formula  symmetry  functional  result
La3Ge3Br2  C2/m  r²SCAN+rVV10  elastic stiffness C46 -2.9 GPa
CsKPaF₆  P3̄1c, #163  r²SCAN shifted to the HSE06 gap  direct optical absorption onset E_onset at 1 μm⁻¹ 4.93 eV; calculated absorption onset relative to the band gap 1.95 eV; direct optical absorption onset E_onset at 10 μm⁻¹ 5.17 eV; coefficient of direct absorption for 589 nm light 0.00 per μm; ideal solar cell efficiency for a 0.5 μm thick absorber with direct absorption only 0.2 %
In₂MoSbO₈  Cmmm, #65  r²SCAN+U  elastic stiffness C44 66.9 GPa; elastic stiffness C55 121 GPa; elastic stiffness C66 33.8 GPa
Na₄GaBr₅  C2/m, #12  r²SCAN+rVV10 shifted to the HSE06 gap  refractive index for 589 nm light polarised parallel to the b-axis 1.89; RI at 589 nm (almost normal to the bc plane) 1.90; index of refraction at 589 nm for light polarized 9° from the c-axis 1.91
MnGaCr₄S₈  F4̄3m, #216  r²SCAN  K0 85 GPa
Nb4GeB2P  P-6m2  r²SCAN  ΔHf -0.76 eV per atom
Y₃Ga₉Al₂  Immm, #71  r²SCAN  real permittivity ε′ at 633 nm -11; dielectric loss factor ε″ at 633 nm wavelength 31
Nd₂W₃O₁₂  C2/c, #15  r²SCAN  occupation n_5d per Nd atom 1.1; normalized first moment of the occupied Nd 5d projected density of states about the VBM -2.85 eV; occupation n_5d per W atom 3.1; normalized first moment of the occupied W 5d projected density of states about the VBM -3.69 eV; occupation n_2p per O atom 4.8; normalized first moment of the occupied O 2p projected density of states about the VBM -2.03 eV